Simulation summary

Q: What does r²SCAN+rVV10 give for the barium magnesium rhodium hydride BaMg2RhH8 (Pmmm, #47)?
A: The net spin moment is 0.00 Bohr magnetons per atom.